Calculated properties

| formula | space group | system | method | remark | result |
|---|---|---|---|---|---|
| La2Ir7 | R-3m | r2SCAN structure | PBEsol + Boltzmann transport with a constant mean free path | the same calculation in r2SCAN missed its lab check | 295 K ordinary Hall coeff. (low field, B along a, − for electrons, + for holes) 1.75 ×10⁻¹⁰ m³/C; low-field ordinary Hall coefficient RH at 295 K for B ∥ c 2.40 ×10⁻¹⁰ m³/C; direction-averaged ordinary low-field Hall coefficient RH at 295 K (negative for electrons) 1.97 ×10⁻¹⁰ m³/C |
| YRhSn | P-62m | r2SCAN structure | LAK + Boltzmann transport with a constant mean free path | the same calculation in r2SCAN missed its lab check; a component's sign depends on the scattering that is assumed; so anisotropic that a polycrystal's value can lie far from the mean | 295 K ordinary Hall coeff. (low field, B along a, − for electrons, + for holes) 0.129 ×10⁻¹⁰ m³/C; low-field ordinary Hall coefficient RH at 295 K for B ∥ c 10.4 ×10⁻¹⁰ m³/C; direction-averaged ordinary low-field Hall coefficient RH at 295 K (negative for electrons) 3.56 ×10⁻¹⁰ m³/C |
| marcasite-type CuSe2 | - | r2SCAN structure, axes c < a < b | r2SCAN + Boltzmann transport with a constant relaxation time | this method missed its lab check on Hall coefficients for a constant mean free path | 295 K ordinary Hall coeff. (low field, B along a, − for electrons, + for holes) 1.52 ×10⁻¹⁰ m³/C; ordinary low-field Hall coefficient RH for B ∥ b at 295 K (negative for electrons) 2.50 ×10⁻¹⁰ m³/C; low-field ordinary Hall coefficient RH at 295 K for B ∥ c 3.60 ×10⁻¹⁰ m³/C; direction-averaged ordinary low-field Hall coefficient RH at 295 K (negative for electrons) 2.54 ×10⁻¹⁰ m³/C |
| antiperovskite Sc3InC | Pm-3m | r2SCAN structure | PBEsol + Boltzmann transport with a constant relaxation time | the same calculation in r2SCAN missed its lab check on Hall coefficients for a constant mean free path; its Fermi surface is small, so slight doping could change this greatly | low-field ordinary Hall constant at 295 K (positive if hole-like) -236 ×10⁻¹⁰ m³/C |
| beta-SrSi2 | I41/amd | r2SCAN structure | LAK + Boltzmann transport with a constant mean free path | the same calculation in r2SCAN missed its lab check; a component's sign depends on the scattering that is assumed | 295 K ordinary Hall coeff. (low field, B along a, − for electrons, + for holes) 2.66 ×10⁻¹⁰ m³/C; low-field ordinary Hall coefficient RH at 295 K for B ∥ c -1.01 ×10⁻¹⁰ m³/C; direction-averaged ordinary low-field Hall coefficient RH at 295 K (negative for electrons) 1.44 ×10⁻¹⁰ m³/C |
| BaAl2Ge2 | Pnma | r2SCAN structure, axes b < a < c | PBEsol + Boltzmann transport with a constant mean free path | the same calculation in r2SCAN missed its lab check; the mean Hall coefficient's sign depends on the scattering that is assumed; so anisotropic that a polycrystal's value can lie far from the mean | 295 K ordinary Hall coeff. (low field, B along a, − for electrons, + for holes) 14.3 ×10⁻¹⁰ m³/C; ordinary low-field Hall coefficient RH for B ∥ b at 295 K (negative for electrons) 39.9 ×10⁻¹⁰ m³/C; low-field ordinary Hall coefficient RH at 295 K for B ∥ c -9.69 ×10⁻¹⁰ m³/C; direction-averaged ordinary low-field Hall coefficient RH at 295 K (negative for electrons) 14.9 ×10⁻¹⁰ m³/C |
| LiLaSn2 | Cmcm | r2SCAN structure, axes c < a < b | r2SCAN with spin–orbit coupling + Boltzmann transport with a constant mean free path | the same calculation in r2SCAN missed its lab check; so anisotropic that a polycrystal's value can lie far from the mean | 295 K ordinary Hall coeff. (low field, B along a, − for electrons, + for holes) -30.5 ×10⁻¹⁰ m³/C; ordinary low-field Hall coefficient RH for B ∥ b at 295 K (negative for electrons) 2.07 ×10⁻¹⁰ m³/C; low-field ordinary Hall coefficient RH at 295 K for B ∥ c -20.9 ×10⁻¹⁰ m³/C; direction-averaged ordinary low-field Hall coefficient RH at 295 K (negative for electrons) -16.4 ×10⁻¹⁰ m³/C |
| monoclinic RhBi2 | - | r2SCAN structure, axes b < a < c | r2SCAN with spin–orbit coupling + Boltzmann transport with a constant relaxation time | the same calculation in r2SCAN missed its lab check on Hall coefficients for a constant mean free path; its Fermi surface is small, so slight doping could change this greatly; so anisotropic that a polycrystal's value can lie far from the mean | direction-averaged ordinary low-field Hall coefficient RH at 295 K (negative for electrons) -58.0 ×10⁻¹⁰ m³/C |
| Y5Si3H | P63/mcm | r2SCAN structure | HSE06 + Boltzmann transport with a constant relaxation time | the same calculation in r2SCAN missed its lab check on Hall coefficients for a constant mean free path; a lower, magnetic state may exist; the mean Hall coefficient's sign depends on the scattering that is assumed; so anisotropic that a polycrystal's value can lie far from the mean | 295 K ordinary Hall coeff. (low field, B along a, − for electrons, + for holes) -16.8 ×10⁻¹⁰ m³/C; low-field ordinary Hall coefficient RH at 295 K for B ∥ c 16.9 ×10⁻¹⁰ m³/C; direction-averaged ordinary low-field Hall coefficient RH at 295 K (negative for electrons) -5.53 ×10⁻¹⁰ m³/C |
| Na3B20 | Cmmm | r2SCAN structure, axes c < a < b | r2SCAN + Boltzmann transport with a constant relaxation time | this method missed its lab check on Hall coefficients for a constant mean free path; a component's sign depends on the scattering that is assumed; so anisotropic that a polycrystal's value can lie far from the mean | 295 K ordinary Hall coeff. (low field, B along a, − for electrons, + for holes) 23.5 ×10⁻¹⁰ m³/C; ordinary low-field Hall coefficient RH for B ∥ b at 295 K (negative for electrons) 5.31 ×10⁻¹⁰ m³/C; low-field ordinary Hall coefficient RH at 295 K for B ∥ c 12.0 ×10⁻¹⁰ m³/C; direction-averaged ordinary low-field Hall coefficient RH at 295 K (negative for electrons) 13.6 ×10⁻¹⁰ m³/C |
| HfVP | Pnma | r2SCAN structure, axes b < a < c | HSE06 + Boltzmann transport with a constant relaxation time | the same calculation in r2SCAN missed its lab check on Hall coefficients for a constant mean free path; a component's sign depends on the scattering that is assumed | 295 K ordinary Hall coeff. (low field, B along a, − for electrons, + for holes) 0.945 ×10⁻¹⁰ m³/C; ordinary low-field Hall coefficient RH for B ∥ b at 295 K (negative for electrons) -6.55 ×10⁻¹⁰ m³/C; low-field ordinary Hall coefficient RH at 295 K for B ∥ c -6.37 ×10⁻¹⁰ m³/C; direction-averaged ordinary low-field Hall coefficient RH at 295 K (negative for electrons) -3.99 ×10⁻¹⁰ m³/C |
| Y5Ir3 | P6_3/mcm | r2SCAN structure | HSE06 + Boltzmann transport with a constant mean free path | the same calculation in r2SCAN missed its lab check; the structure isn't fully relaxed; the mean Hall coefficient's sign depends on the scattering that is assumed | 295 K ordinary Hall coeff. (low field, B along a, − for electrons, + for holes) -5.66 ×10⁻¹⁰ m³/C; low-field ordinary Hall coefficient RH at 295 K for B ∥ c 1.87 ×10⁻¹⁰ m³/C; direction-averaged ordinary low-field Hall coefficient RH at 295 K (negative for electrons) -3.15 ×10⁻¹⁰ m³/C |
| Pd5SnSi | P4/mmm | - | r2SCAN + Boltzmann transport with electron-phonon scattering | this method missed its lab check on Hall coefficients for a constant mean free path | 295 K ordinary Hall coeff. (low field, B along a, − for electrons, + for holes) 4.98 ×10⁻¹⁰ m³/C; low-field ordinary Hall coefficient RH at 295 K for B ∥ c 0.821 ×10⁻¹⁰ m³/C; direction-averaged ordinary low-field Hall coefficient RH at 295 K (negative for electrons) 3.60 ×10⁻¹⁰ m³/C; 295 K Hall mobility calculated from directional means (phonon scattering only) 28 cm²/Vs |
| C14 Laves phase ScRe2 | - | r2SCAN structure | PBEsol + Boltzmann transport with a constant mean free path | the same calculation in r2SCAN missed its lab check; the mean Hall coefficient's sign depends on the scattering that is assumed | 295 K ordinary Hall coeff. (low field, B along a, − for electrons, + for holes) -1.40 ×10⁻¹⁰ m³/C; low-field ordinary Hall coefficient RH at 295 K for B ∥ c 0.857 ×10⁻¹⁰ m³/C; direction-averaged ordinary low-field Hall coefficient RH at 295 K (negative for electrons) -0.649 ×10⁻¹⁰ m³/C |
| Ru7B3 | P6_3mc | r2SCAN structure | LAK + Boltzmann transport with a constant mean free path | the same calculation in r2SCAN missed its lab check | 295 K ordinary Hall coeff. (low field, B along a, − for electrons, + for holes) 0.825 ×10⁻¹⁰ m³/C; low-field ordinary Hall coefficient RH at 295 K for B ∥ c 5.70 ×10⁻¹⁰ m³/C; direction-averaged ordinary low-field Hall coefficient RH at 295 K (negative for electrons) 2.45 ×10⁻¹⁰ m³/C |
| Au2Ga | Cmc2_1 | r2SCAN structure, axes a < c < b | LAK + Boltzmann transport with a constant mean free path | the same calculation in r2SCAN missed its lab check | 295 K ordinary Hall coeff. (low field, B along a, − for electrons, + for holes) -2.66 ×10⁻¹⁰ m³/C; ordinary low-field Hall coefficient RH for B ∥ b at 295 K (negative for electrons) 5.02 ×10⁻¹⁰ m³/C; low-field ordinary Hall coefficient RH at 295 K for B ∥ c 7.67 ×10⁻¹⁰ m³/C; direction-averaged ordinary low-field Hall coefficient RH at 295 K (negative for electrons) 3.34 ×10⁻¹⁰ m³/C |
| Ta2V3Si | P6_3/mmc | r2SCAN structure | HSE06 + Boltzmann transport with a constant relaxation time | the same calculation in r2SCAN missed its lab check on Hall coefficients for a constant mean free path | 295 K ordinary Hall coeff. (low field, B along a, − for electrons, + for holes) 6.29 ×10⁻¹⁰ m³/C; low-field ordinary Hall coefficient RH at 295 K for B ∥ c -2.16 ×10⁻¹⁰ m³/C; direction-averaged ordinary low-field Hall coefficient RH at 295 K (negative for electrons) 3.48 ×10⁻¹⁰ m³/C |
| Li2PdGa | F-43m | r2SCAN structure | LAK + Boltzmann transport with a constant relaxation time | the same calculation in r2SCAN missed its lab check on Hall coefficients for a constant mean free path; the mean Hall coefficient's sign depends on the scattering that is assumed | low-field ordinary Hall constant at 295 K (positive if hole-like) 0.485 ×10⁻¹⁰ m³/C |
| Y3Ge4 | Cmcm | r2SCAN structure, axes a < b < c | r2SCAN with spin–orbit coupling + Boltzmann transport with a constant mean free path | the same calculation in r2SCAN missed its lab check | 295 K ordinary Hall coeff. (low field, B along a, − for electrons, + for holes) 2.07 ×10⁻¹⁰ m³/C; ordinary low-field Hall coefficient RH for B ∥ b at 295 K (negative for electrons) 11.8 ×10⁻¹⁰ m³/C; low-field ordinary Hall coefficient RH at 295 K for B ∥ c 6.82 ×10⁻¹⁰ m³/C; direction-averaged ordinary low-field Hall coefficient RH at 295 K (negative for electrons) 6.89 ×10⁻¹⁰ m³/C |
| shandite-type Ni3Sn2S2 | R-3m | r2SCAN structure | r2SCAN with spin–orbit coupling + Boltzmann transport with a constant mean free path | the same calculation in r2SCAN missed its lab check | 295 K ordinary Hall coeff. (low field, B along a, − for electrons, + for holes) -1.21 ×10⁻¹⁰ m³/C; low-field ordinary Hall coefficient RH at 295 K for B ∥ c -3.44 ×10⁻¹⁰ m³/C; direction-averaged ordinary low-field Hall coefficient RH at 295 K (negative for electrons) -1.96 ×10⁻¹⁰ m³/C |
| BaIr2P2 | I4/mmm | r2SCAN structure | PBEsol + Boltzmann transport with a constant relaxation time | the same calculation in r2SCAN missed its lab check on Hall coefficients for a constant mean free path; a component's sign depends on the scattering that is assumed | 295 K ordinary Hall coeff. (low field, B along a, − for electrons, + for holes) 0.293 ×10⁻¹⁰ m³/C; low-field ordinary Hall coefficient RH at 295 K for B ∥ c -0.756 ×10⁻¹⁰ m³/C; direction-averaged ordinary low-field Hall coefficient RH at 295 K (negative for electrons) -0.056 ×10⁻¹⁰ m³/C |
| BaPd2Sb2 | P4/nmm | r2SCAN structure | PBEsol + Boltzmann transport with a constant mean free path | the same calculation in r2SCAN missed its lab check; so anisotropic that a polycrystal's value can lie far from the mean | 295 K ordinary Hall coeff. (low field, B along a, − for electrons, + for holes) 3.56 ×10⁻¹⁰ m³/C; low-field ordinary Hall coefficient RH at 295 K for B ∥ c -1.23 ×10⁻¹⁰ m³/C; direction-averaged ordinary low-field Hall coefficient RH at 295 K (negative for electrons) 1.96 ×10⁻¹⁰ m³/C |
| Bi2Ta3S6 | P63/mcm | r2SCAN structure | r2SCAN + Boltzmann transport with a constant relaxation time | this method missed its lab check on Hall coefficients for a constant mean free path | 295 K ordinary Hall coeff. (low field, B along a, − for electrons, + for holes) 11.2 ×10⁻¹⁰ m³/C; low-field ordinary Hall coefficient RH at 295 K for B ∥ c 48.8 ×10⁻¹⁰ m³/C; direction-averaged ordinary low-field Hall coefficient RH at 295 K (negative for electrons) 23.7 ×10⁻¹⁰ m³/C |
| SrRu4Sb12 | Im-3 | r2SCAN structure | r2SCAN + Boltzmann transport with a constant relaxation time | this method missed its lab check on Hall coefficients for a constant mean free path; may not be converged | low-field ordinary Hall constant at 295 K (positive if hole-like) 1.16 ×10⁻¹⁰ m³/C |
| HfNi2Si2 | I4/mmm | r2SCAN structure | r2SCAN with spin–orbit coupling + Boltzmann transport with a constant mean free path | the same calculation in r2SCAN missed its lab check | 295 K ordinary Hall coeff. (low field, B along a, − for electrons, + for holes) 1.02 ×10⁻¹⁰ m³/C; low-field ordinary Hall coefficient RH at 295 K for B ∥ c 0.186 ×10⁻¹⁰ m³/C; direction-averaged ordinary low-field Hall coefficient RH at 295 K (negative for electrons) 0.743 ×10⁻¹⁰ m³/C |
| SrPdAs | P63/mmc | r2SCAN structure | r2SCAN with spin–orbit coupling + Boltzmann transport with a constant relaxation time | the same calculation in r2SCAN missed its lab check on Hall coefficients for a constant mean free path; so anisotropic that a polycrystal's value can lie far from the mean | 295 K ordinary Hall coeff. (low field, B along a, − for electrons, + for holes) 2.12 ×10⁻¹⁰ m³/C; low-field ordinary Hall coefficient RH at 295 K for B ∥ c 4.60 ×10⁻¹⁰ m³/C; direction-averaged ordinary low-field Hall coefficient RH at 295 K (negative for electrons) 2.94 ×10⁻¹⁰ m³/C |
| Zr3Ga5 | Cmcm | r2SCAN structure, axes b < a < c | HSE06 + Boltzmann transport with a constant mean free path | the same calculation in r2SCAN missed its lab check | 295 K ordinary Hall coeff. (low field, B along a, − for electrons, + for holes) 8.84 ×10⁻¹⁰ m³/C; ordinary low-field Hall coefficient RH for B ∥ b at 295 K (negative for electrons) 5.14 ×10⁻¹⁰ m³/C; low-field ordinary Hall coefficient RH at 295 K for B ∥ c 5.51 ×10⁻¹⁰ m³/C; direction-averaged ordinary low-field Hall coefficient RH at 295 K (negative for electrons) 6.50 ×10⁻¹⁰ m³/C |
| ordered Mg0.5Cd0.5Ag | Fm-3m | r2SCAN structure | PBEsol + Boltzmann transport with a constant relaxation time | the same calculation in r2SCAN missed its lab check on Hall coefficients for a constant mean free path | low-field ordinary Hall constant at 295 K (positive if hole-like) 0.196 ×10⁻¹⁰ m³/C |
| La2Sn5 | Cmmm | r2SCAN structure, axes a < c < b | r2SCAN with spin–orbit coupling + Boltzmann transport with a constant relaxation time | the same calculation in r2SCAN missed its lab check on Hall coefficients for a constant mean free path; a component's sign depends on the scattering that is assumed; so anisotropic that a polycrystal's value can lie far from the mean | 295 K ordinary Hall coeff. (low field, B along a, − for electrons, + for holes) -3.39 ×10⁻¹⁰ m³/C; ordinary low-field Hall coefficient RH for B ∥ b at 295 K (negative for electrons) -0.267 ×10⁻¹⁰ m³/C; low-field ordinary Hall coefficient RH at 295 K for B ∥ c 7.23 ×10⁻¹⁰ m³/C; direction-averaged ordinary low-field Hall coefficient RH at 295 K (negative for electrons) 1.19 ×10⁻¹⁰ m³/C |
| CaNi4B | P6/mmm | r2SCAN structure | r2SCAN + Boltzmann transport with a constant mean free path | this method missed its lab check; the bands' parts of the mean Hall coefficient nearly cancel, so unequal scattering could change even its sign | 295 K ordinary Hall coeff. (low field, B along a, − for electrons, + for holes) -3.07 ×10⁻¹⁰ m³/C; low-field ordinary Hall coefficient RH at 295 K for B ∥ c 4.06 ×10⁻¹⁰ m³/C; direction-averaged ordinary low-field Hall coefficient RH at 295 K (negative for electrons) -0.695 ×10⁻¹⁰ m³/C |
| monoclinic LaPt2Ge2 | P2_1/c | r2SCAN structure, axes b < c < a | r2SCAN + Boltzmann transport with a constant relaxation time | this method missed its lab check on Hall coefficients for a constant mean free path; so anisotropic that a polycrystal's value can lie far from the mean | direction-averaged ordinary low-field Hall coefficient RH at 295 K (negative for electrons) 0.548 ×10⁻¹⁰ m³/C |
| B33 TiNi | Cmcm | r2SCAN structure, axes a < c < b | r2SCAN + Boltzmann transport with a constant mean free path | this method missed its lab check; the bands' parts of the mean Hall coefficient nearly cancel, so unequal scattering could change even its sign | 295 K ordinary Hall coeff. (low field, B along a, − for electrons, + for holes) -4.14 ×10⁻¹⁰ m³/C; ordinary low-field Hall coefficient RH for B ∥ b at 295 K (negative for electrons) 2.77 ×10⁻¹⁰ m³/C; low-field ordinary Hall coefficient RH at 295 K for B ∥ c -3.85 ×10⁻¹⁰ m³/C; direction-averaged ordinary low-field Hall coefficient RH at 295 K (negative for electrons) -1.74 ×10⁻¹⁰ m³/C |